Calculated properties

NiRu3Cu8 (P-3m1, trigonal) | PET-OMat-S (machine-learned potential) | min. optical phonon freq. at Γ (imag. as negative): 88.52 cm-1
CaCdGe (P4/nmm), on the lattice of CaMgGe | PET-MAD-S 1.6 (machine-learned potential) | min. optical phonon freq. at Γ (imag. as negative): 80.51 cm-1